DFT results

r2SCAN+U gives Sr2FeGaO5 (Cmc21) (at 300 K) a κL along a of 3.6 W m⁻¹ K⁻¹, a lattice thermal conductivity κl in the b direction of 1.8 W m⁻¹ K⁻¹ and a c-axis lattice thermal conductivity of 2.0 W m⁻¹ K⁻¹.

r2SCAN predicts that orthorhombic Cd2OS (Cmc2_1) (evaluated at temperature T = 300 K) has a lattice contribution to the thermal conductivity of 3.1 W m⁻¹ K⁻¹, a κL (isotopically pure) of 3.1 W m⁻¹ K⁻¹, a κph with boundary scattering for 100 nm grains of 2.2 W m⁻¹ K⁻¹, a lattice contribution to the thermal diffusivity of 1.6 mm²/s, a CV/V of 1.96 MJ/(m³ K) and a heat-capacity-weighted phonon–phonon linewidth in per cent of frequency of 3.4.

r2SCAN gives cubic ordered Mg0.75Zn0.25S (P-43m) (evaluated at temperature T = 300 K) a phonon frequency at 50% of cumulative κ_lat (grain size 100 nm) of 95 cm^-1 and a phonon frequency at 90% of cumulative κ_lat (grain size 100 nm) of 189 cm^-1.

r2SCAN + SOC gives hole carriers in monoclinic Na2C2O4 (P2_1/c) (remark: The holes are so heavy that they may hop rather than move in bands, which the calculation assumes) a Seebeck coefficient (1e+18 cm⁻³ doping, 900 K) of 874 μV/K, a Seebeck coefficient (1e+19 cm⁻³ doping, 900 K) of 676 μV/K, a Seebeck coefficient (1e+20 cm⁻³ doping, 900 K) of 477 μV/K and a Seebeck coefficient (1e+21 cm⁻³ doping, 900 K) of 277 μV/K.

r2SCAN gives monoclinic Nb2P4O15 (P2_1) a Kurtz–Perry effective second-harmonic generation coefficient dKP of 0.48 pm/V, a largest second-harmonic generation d coefficient for all-parallel polarisations of 0.70 pm/V and a Miller δ of 0.076 pm/V.

r2SCAN predicts that B-Nb2O5 (C2/c) has a Nb-projected ⟨ωph⟩ of 249 cm^-1 and an O-projected ⟨ωph⟩ of 438 cm^-1.

r2SCAN+rVV10 predicts that chalcopyrite In0.5Ga0.5Sb (evaluated at temperature T = 600 K) has a cubic-to-harmonic force ratio in percent at classical thermal displacements of 26, a % of heat-carrying phonon scattering from 4ph processes of 26 and a coherence contribution to lattice thermal conductivity in percent of 2.

r2SCAN gives SrPd (Cmcm) a vibrational Helmholtz energy A_vib at 50 K of 16 meV/atom, a vibrational Helmholtz energy A_vib at 100 K of 9 meV/atom, a vibrational Helmholtz energy A_vib at 200 K of -22 meV/atom, a vibrational Helmholtz energy A_vib at 298 K of -64 meV/atom, a vibrational Helmholtz energy A_vib at 600 K of -239 meV/atom and a vibrational Helmholtz energy A_vib at 1000 K of -531 meV/atom.

r2SCAN predicts that orthorhombic Y3Cu4Si4 (Immm) has a high-frequency edge of the phonon DOS of 402 cm^-1, an average phonon wavenumber of 198 cm^-1, a θD (from mean phonon frequency) of 380 K, a widest gap in the phonon density of states of 54 cm^-1, an E_ZPE of 36.9 meV/atom and an isochoric specific heat capacity (298 K) of 0.397 kJ/(kg K).

r2SCAN + SOC gives tetragonal PtAlTaO6 (P4_2nm) an intrinsic a-axis conductivity per unit relaxation time (σa/τ) at T = 900 K of 0.0012 ×10¹⁸ per Ω m s and a σc/τ (undoped, 900 K) of 0.00054 ×10¹⁸ per Ω m s.

r2SCAN+rVV10 gives orthorhombic Ba2GaSbS5 (Pnma) an rms displacement u_rms of Ba along [100] at T = 298 K of 0.112 Å, a Ba rms displacement from equilibrium along b, ⟨u_b²⟩^(1/2), at 298 K of 0.103 Å, an rms displacement of Ba along c at 298 K of 0.114 Å, an rms displacement u_rms of Ga along [100] at T = 298 K of 0.101 Å, a Ga rms displacement from equilibrium along b, ⟨u_b²⟩^(1/2), at 298 K of 0.104 Å and an rms displacement of Ga along c at 298 K of 0.099 Å.

r2SCAN + SOC predicts that SrCaMgSbP (Cmc21) (remark: The undoped crystal's own electrons and holes change the coefficient by 10 μV/K or more up to 10¹⁸ per cm³ at 900 K, and the second set's often at heavier doping and lower temperature too. Those values hang on the gap, and on giving electrons and holes the same relaxation time. r2SCAN usually makes a gap too narrow. HSE06 gives these bands a gap of 1.39 eV) has an intrinsic a-axis conductivity per unit relaxation time (σa/τ) at T = 600 K of 0.00015 ×10¹⁸ per Ω m s, an intrinsic a-axis conductivity per unit relaxation time (σa/τ) at T = 900 K of 0.012 ×10¹⁸ per Ω m s, an intrinsic σ/τ along b at 600 K of 2e-05 ×10¹⁸ per Ω m s, an intrinsic σ/τ along b at 900 K of 0.0015 ×10¹⁸ per Ω m s, a σc/τ (undoped, 600 K) of 3e-05 ×10¹⁸ per Ω m s and a σc/τ (undoped, 900 K) of 0.0023 ×10¹⁸ per Ω m s.